At the ωB97M-V/C-PCM//B3LYP-D4 level, the aqueous cleavage of the Ge-O bond of GeCl2(OH)-OGeH3 (a cluster model of GeO2) by acid hydrolysis with H3O⁺ (3 further explicit waters, etchant at 1 mol/L, associative path) (remark: this method missed its lab check) shows a free energy of the product complex with respect to the isolated reactants at 25 °C of 45.4 kJ/mol. At the r2SCAN-D4/SMD//B3LYP-D4 level, acid hydrolysis of the Si–F bond in Si(OH)₂F-F by aqueous H₃O⁺ (3 further explicit waters, etchant at 1 mol/L, associative path) (remark: this method missed its lab check; probably too high, as the hydronium must stay beside the bond) shows a free energy of the product complex with respect to the isolated reactants at 25 °C of 54.5 kJ/mol. At the LC-ωPBE-D3(BJ)/SMD//B3LYP-D4 level, hydrolytic Ge–N bond scission by H2O in aqueous solution (oxidised germanium nitride surface modelled as a Ge(OH)₃-NHGe(OH)₃ cluster) (3 further explicit waters, in pure water, associative path) (remark: this method missed its lab check) shows a free energy of the product complex with respect to the isolated reactants at 25 °C of -1.6 kJ/mol. At the ωB97M-V/C-PCM//B3LYP-D4 level, the aqueous cleavage of the Si-N bond of SiF3-NHSiH3 (a cluster model of silicon nitride) by HF2⁻ with NH4⁺ (3 further explicit waters, etchant at 1 mol/L, its parts already together, associative path) (remark: this method missed its lab check) shows a free energy of the product complex with respect to the isolated reactants at 25 °C of -69.8 kJ/mol.